Compound  Space group  System  Functional  Remark  Result
SnSi2O6  C2  +1% uniaxial strain along [001]  rev-vdW-DF2  -  mh* (harmonic average over directions) 2.901 m₀; strain energy 0.302 meV per atom; longitudinal stress in uniaxial tension (+) or compression (−) 0.729 GPa
AlSiGeTaO8  I-4m2  -  LDA  -  calculated energy gap 3.74 eV
Eu2STe  P4/mmm  -  SCAN  doubtful: it includes the strain energy of another functional's geometry  enthalpy of formation -2.04 eV/atom
lead hafnate  Cm  -  SevenNet-l3i5 (machine-learned potential)  -  enthalpy of formation -2.43 eV/atom